r2SCAN run on HfOS [No. 198] finished: largest shear thickness coupling k2 = 4.1 %, largest clamped film e31f = 0.74 C/m², largest harvesting figure = 3.9 GPa
r2SCAN+U and HSE06 run on Mg7Mn5O12 [No. 156] finished: largest shear thickness coupling k2 = 0.0 %, largest clamped film e31f = 0.00 C/m², largest harvesting figure = 0 GPa